| compound | symmetry | case | theory | remark | result |
|---|---|---|---|---|---|
| MnZnO2 | C2/m | - | DFT (PBE) | - | magnetic moment per atom 0.00 μ_B/atom |
| KBiF4 | Cmmm | - | HSEsol | - | theoretical minimum direct energy gap 5.242 eV |
| Mn2VMg2O8 | Pmn21 | - | r2SCAN meta-GGA | - | theoretical lowest unoccupied minus highest occupied band energy on the Brillouin-zone sampling grid (can exceed the band gap, 0 if smaller than 0.1 eV) 0.56 eV |
| SnPbCl4 | R-3m | - | PBE0@PBE | - | theoretical minimum direct energy gap 4.819 eV |
| cadmium dolomite (CdMgC2O6) | - | - | DFT (PBEsol) | - | formation enthalpy -1.77 eV/atom |
| Mo2WNbS8 | Pmm2 | -2% uniaxial strain along [100] | GFN1-xTB (tight binding) | - | density of states within about 0.4 eV of the Fermi energy 0.287 states/eV per atom; strain-induced change in total energy 2.966 meV per atom; stress along the uniaxial loading direction (positive for tension) -3.001 GPa |
| fcc titanium | - | - | WC | - | density of states within about 0.2 eV of the Fermi energy 1.653 states/eV per atom; Fermi-surface average of vF 3.561 10⁵ m/s; elastic constant C11 128.6 GPa; elastic constant C12 112.9 GPa; elastic constant C44 62.44 GPa |
| AlIn2Sb3 | P3m1 | - | r2SCAN meta-GGA | - | incompressibility 47 GPa |
| ordered In0.5Ga0.5Sb | P3m1 | -3% uniaxial strain along [0001] | DFT (PBEsol) | - | mean transverse strain ε_trans 0.722 % |
| MgHgZnTe3 | C222 | - | PBE0@PBE | - | theoretical band gap Eg 2.15 eV |
| ordered Sn0.25Si0.25Ge0.5 | P3m1 | +2% biaxial strain in the (0001) plane | DFT (PBE) | - | V/N 26.9 Å³/atom |
| MgPbS2 | R3m | at 6 GPa | DFT-LDA | doubtful | harmonic mean of the directional hole effective masses 0.641 m_0 |
| ordered Ge0.2Si0.8 | R-3m | - | PET-OMAD-S (machine-learned potential) | - | formation enthalpy 0.01 eV/atom |
| PtCo | P4/mmm | on the lattice of PdPt | PET-OMat-S (machine-learned potential) | without LO-TO splitting | highest-frequency Γ mode without LO–TO splitting 126 1/cm |
| Mo3ReS8 | Pm | - | LDA+SOC | - | density of states within about 0.4 eV of the Fermi energy 0.241 states/eV per atom |
| Heusler Ni2MnSb | Fm-3m | - | DFT (PBE) | - | density of states within about 0.2 eV of the Fermi energy 0.580 states/eV per atom; Fermi-surface average of vF 4.340 10⁵ m/s; degree of spin polarisation around EF -10.49 %; maximum site-projected spin moment 3.585 μB; polarization-averaged intraband plasma energy 5.080 eV; direction-averaged ρλ 10.16 10⁻¹⁶ Ω m² |